According to PET-OMat-S (machine-learned potential), Ag2P2Te3S3 (Cm, no. 8) has an E_f of -0.02 eV per atom. According to DFT (r2SCAN), MgCdSi2As4 (I-4, no. 82) has an effective mass of electrons of 0.23 mₑ. According to DFT (PBE), a neutral hydrogen monovacancy (V_H) in Mn2NH (R-3m, no. 166) (28-atom host supercell, chemical potentials taken from the elemental phases) has an energy of formation of 0.13 eV. At the PBE+D3(BJ) level, a tin substitutional on phosphorus (Sn_P) in Pd3P2S8 (P-3m1, no. 164) (site fraction 1/4) shows a substitution energy of 1.12 eV. According to DFT (PBE), a (100)-oriented slab of In2AlN3 (thickness ≈ 10 Å, indices referred to the ordered cell, Ga substituted for the outermost In) has an electron affinity (EA) of 4.51 eV. According to WC, a molybdenum substitutional on hafnium (Mo_Hf) (site 5 of 5) in Hf7TiC4N4 (Pmm2, no. 25) (site fraction 1/14) has a mean density of states in a window of roughly ±0.4 eV centred on EF of 0.256 states/eV per atom. At the DFT (PBE) level, Ba3SrF4I4 (I4mm, no. 107) shows an E_f of -2.94 eV per atom. According to PBE+D3, the (10-10) surface of KAgBr2 (P-3m1) (11.0 Å film) has an ionisation energy of 5.42 eV. According to DFT (r2SCAN), a cadmium substitutional on aluminum (Cd_Al) (site 2 of 3) in NbTaAl6 (Cmmm, no. 65) (site fraction 1/24) has a mean density of states in a window of roughly ±0.4 eV centred on EF of 0.196 states/eV per atom. At the DFT (PBE) level, a neutral indium monovacancy (V_In) in InGaAl2N4 (P-42m, no. 111) (32-atom host supercell, chemical potentials taken from the elemental phases) shows an energy of formation of 5.38 eV. According to PET-MAD-S 1.6 (machine-learned potential), AlSc2InN4 (P2/m, no. 10) has an atomic volume of 10.9 Å³/atom. At the DFT (PBE) level, a neutral ruthenium monovacancy (V_Ru) in BaSrRu2O6 (Imm2, no. 44) (30-site supercell) shows an average displacement of first-nearest-neighbor atoms away from the defect site of 0.186 Å and a maximum change in position of a host atom of 0.299 Å. According to DFT (PBEsol), In3Ga2AlAs3N3 (P3m1, no. 156) has a theoretical VBM–CBM gap of 0.00 eV. At the DFT (LDA) level, In3Ga2P5 (Imm2, no. 44) shows a directionally averaged hole effective mass (harmonic mean) of 0.153 mₑ. According to DFT (LDA), a hafnium substitutional on yttrium (Hf_Y) (site 1 of 2) in Y2Ni2SiTe (R3m, no. 160) (site fraction 1/8) has a lattice parameter along the a axis of 4.267 Å, a c-axis lattice parameter of 21.21 Å, a mean dopant–neighbour distance over the 10 closest atoms of 2.797 Å and a volume change per atom of -1.342 %. At the DFT (PBEsol) level, SrLi (Pm-3m, no. 221) shows an atomic volume of 36.8 Å³/atom.